First-principles data

1. MoS₂ [P6₃/mmc]: PBEsol, with HSE06's band energies product of the hole mobility and the 3/2 power of the relative DOS effective mass 330 cm2/V·s, basal-plane hole mobility 830 cm2/V·s
2. beta-GaS [P6₃/mmc]: PBEsol, with HSE06's band energies product of the hole mobility and the 3/2 power of the relative DOS effective mass 75 cm2/V·s, basal-plane hole mobility 19 cm2/V·s
3. GaSiAsSe [P-6m2]: PBEsol, with HSE06's band energies product of the hole mobility and the 3/2 power of the relative DOS effective mass 100 cm2/V·s, basal-plane hole mobility 150 cm2/V·s
4. Mo₂S₃Se [P3m1]: PBEsol, with HSE06's band energies product of the hole mobility and the 3/2 power of the relative DOS effective mass 190 cm2/V·s, basal-plane hole mobility 410 cm2/V·s
5. CdZnTe2 [I-42d]: PBEsol, with HSE06's band energies product of the hole mobility and the 3/2 power of the relative DOS effective mass 72 cm2/V·s, hole mobility perpendicular to the c axis in a tetragonal, trigonal or hexagonal crystal 150 cm2/V·s
6. 6H-SiC [P63mc]: PBEsol, with HSE06's band energies product of the hole mobility and the 3/2 power of the relative DOS effective mass 370 cm2/V·s, hole mobility perpendicular to the c axis in a tetragonal, trigonal or hexagonal crystal 140 cm2/V·s